Calculated properties

| Compound | Symmetry | Method | Minimum first-shell distance around Ta [Å] | Largest Ta–ligand distance in the first coordination shell [Å] |
|---|---|---|---|---|
| TaInO4 | No. 12 | r²SCAN | 1.813 | 2.261 |